DFT results

Task: estimate the RPBE ΔSCF on r2SCAN+rVV10 geometries result for a surface Co atom (bonded to 9 Co, and to Cl and Mo of the adsorbate; 0.1 Å above the adsorbate-free surface's top heavy atom; one of 2 alike) beside the adsorbed product of the step MoCl3* → MoCl2* + Cl* (earlier: MoCl5 dissociates at its bond to Cl, then the fragment gives Cl to the face) on bare Co(0001) (coverage 1.19 per nm²) (remark: its lab check passed, but had no case like this; the product may have lower forms; about the mean of a spin-split line).
Answer: cobalt 2p3/2 core-electron binding energy shift (ΔCEBE) from the same level in the substrate -0.16 eV